Task: estimate the DFT-HSE06 result for InO(NO3) (P2/c).
Answer: assured HSE06 electron DOS effective mass 0.67 m0, smallest vertical energy difference, up to 5 eV, between the electron band and the next band near the conduction band edge in HSE06 1.70 eV and limited density-of-states mass md for electrons with the HSE06 hybrid functional 0.62 m0

Task: estimate the DFT-HSE06 result for MgZnGeO4 (Imma).
Answer: assured HSE06 electron DOS effective mass 0.30 m0 and smallest vertical energy difference, up to 5 eV, between the electron band and the next band near the conduction band edge in HSE06 1.78 eV

Q: What does DFT-HSE06 give for LiBaSb (P63/mmc)?
A: The assured HSE06 electron DOS effective mass is 1.06 m0, the smallest vertical energy difference, up to 5 eV, between the electron band and the next band near the conduction band edge in HSE06 is 0.38 eV and the limited density-of-states mass md for electrons with the HSE06 hybrid functional is 1.06 m0.

Q: What does DFT-HSE06 give for CdPtTe2Cl2 (P-3m1)?
A: The assured HSE06 electron DOS effective mass is 1.31 m0 and the smallest vertical energy difference, up to 5 eV, between the electron band and the next band near the conduction band edge in HSE06 is 0.59 eV.